crystal & case & functional & result \\
\hline
an isolated pair of neutral P and Ge atoms & lowest electronic state found & scalar-relativistic r2SCAN & E$_{HOMO}$ at R = 1.1 Å -4.32 eV; E$_{HOMO}$ at R = 1.2 Å -4.83 eV; E$_{HOMO}$ at R = 1.3 Å -5.36 eV; E$_{HOMO}$ at R = 1.4 Å -5.84 eV; E$_{HOMO}$ at R = 1.5 Å -6.24 eV; E$_{HOMO}$ at R = 1.6 Å -6.55 eV \\
an isolated pair of neutral Ga and Ru atoms & lowest electronic state found & scalar-relativistic r2SCAN & E$_{HOMO}$ at R = 2.2 Å -4.31 eV \\
an isolated pair of neutral N and I atoms & lowest electronic state found & scalar-relativistic r2SCAN & E$_{HOMO}$ at R = 1.1 Å -4.90 eV; E$_{HOMO}$ at R = 1.2 Å -4.95 eV; E$_{HOMO}$ at R = 1.3 Å -5.09 eV; E$_{HOMO}$ at R = 1.4 Å -5.28 eV; E$_{HOMO}$ at R = 1.5 Å -5.51 eV; E$_{HOMO}$ at R = 1.6 Å -5.77 eV \\
an isolated pair of neutral V and Hg atoms & lowest electronic state found & scalar-relativistic r2SCAN & E$_{HOMO}$ at R = 1.3 Å -4.59 eV; E$_{HOMO}$ at R = 1.4 Å -4.20 eV; E$_{HOMO}$ at R = 1.5 Å -3.99 eV; E$_{HOMO}$ at R = 1.6 Å -3.92 eV; E$_{HOMO}$ at R = 1.8 Å -3.49 eV; E$_{HOMO}$ at R = 2 Å -3.27 eV \\
isolated neutral O–Xe atom pair & lowest electronic state identified & scalar-relativistic r2SCAN & E$_{HOMO}$ at R = 0.5 Å -3.74 eV; E$_{HOMO}$ at R = 0.6 Å -3.43 eV; E$_{HOMO}$ at R = 0.7 Å -2.62 eV; E$_{HOMO}$ at R = 0.8 Å -4.50 eV; E$_{HOMO}$ at R = 0.9 Å -5.90 eV; E$_{HOMO}$ at R = 1 Å -5.67 eV \\
an isolated pair of neutral Cr and Rb atoms & lowest electronic state found & scalar-relativistic r2SCAN & E$_{HOMO}$ at R = 2 Å -3.17 eV; E$_{HOMO}$ at R = 2.2 Å -3.01 eV; E$_{HOMO}$ at R = 2.4 Å -2.93 eV; E$_{HOMO}$ at R = 2.6 Å -2.87 eV; E$_{HOMO}$ at R = 2.8 Å -2.84 eV \\
an isolated pair of neutral Mo and Pd atoms & lowest electronic state found & scalar-relativistic r2SCAN & E$_{HOMO}$ at R = 2.2 Å -4.46 eV \\
an isolated pair of neutral He and Re atoms & lowest electronic state found & scalar-relativistic r2SCAN & E$_{HOMO}$ at R = 0.35 Å -4.93 eV; E$_{HOMO}$ at R = 0.4 Å -4.84 eV; E$_{HOMO}$ at R = 0.45 Å -4.75 eV; E$_{HOMO}$ at R = 0.5 Å -6.00 eV; E$_{HOMO}$ at R = 0.6 Å -6.00 eV; E$_{HOMO}$ at R = 0.7 Å -5.87 eV \\
isolated neutral Ne–Na atom pair & lowest electronic state identified & scalar-relativistic r2SCAN & E$_{HOMO}$ at R = 2.4 Å -2.92 eV; E$_{HOMO}$ at R = 2.6 Å -2.96 eV; E$_{HOMO}$ at R = 2.8 Å -2.99 eV \\
isolated neutral S–Kr atom pair & lowest electronic state identified & scalar-relativistic r2SCAN & E$_{HOMO}$ at R = 1.1 Å -4.11 eV; E$_{HOMO}$ at R = 1.2 Å -4.31 eV; E$_{HOMO}$ at R = 1.3 Å -4.54 eV; E$_{HOMO}$ at R = 1.4 Å -4.77 eV; E$_{HOMO}$ at R = 1.5 Å -4.98 eV; E$_{HOMO}$ at R = 1.6 Å -5.15 eV \\
an isolated pair of neutral Cr and Sb atoms & lowest electronic state found & scalar-relativistic r2SCAN & E$_{HOMO}$ at R = 1.3 Å -4.42 eV; E$_{HOMO}$ at R = 1.4 Å -4.15 eV; E$_{HOMO}$ at R = 1.5 Å -3.93 eV; E$_{HOMO}$ at R = 1.6 Å -4.18 eV; E$_{HOMO}$ at R = 1.8 Å -4.60 eV; E$_{HOMO}$ at R = 2 Å -5.02 eV \\
isolated neutral C–As atom pair & lowest electronic state identified & scalar-relativistic r2SCAN & E$_{HOMO}$ at R = 1.5 Å -7.43 eV \\
an isolated pair of neutral Ga and Lu atoms & lowest electronic state found & scalar-relativistic r2SCAN & E$_{HOMO}$ at R = 0.8 Å -4.07 eV; E$_{HOMO}$ at R = 0.9 Å -3.71 eV; E$_{HOMO}$ at R = 1 Å -3.99 eV; E$_{HOMO}$ at R = 1.1 Å -3.84 eV; E$_{HOMO}$ at R = 1.2 Å -3.72 eV; E$_{HOMO}$ at R = 1.3 Å -3.61 eV \\
isolated neutral Al–Pd atom pair & lowest electronic state identified & scalar-relativistic r2SCAN & E$_{HOMO}$ at R = 1.8 Å -4.11 eV; E$_{HOMO}$ at R = 2 Å -4.20 eV \\
an isolated pair of neutral Y and Mo atoms & lowest electronic state found & scalar-relativistic r2SCAN & E$_{HOMO}$ at R = 2.2 Å -3.90 eV \\
an isolated pair of neutral Cu and Nb atoms & lowest electronic state found & scalar-relativistic r2SCAN & E$_{HOMO}$ at R = 0.3 Å -4.23 eV; E$_{HOMO}$ at R = 0.35 Å -3.02 eV; E$_{HOMO}$ at R = 0.4 Å -2.64 eV; E$_{HOMO}$ at R = 0.45 Å -3.79 eV; E$_{HOMO}$ at R = 0.5 Å -4.20 eV; E$_{HOMO}$ at R = 0.6 Å -4.44 eV \\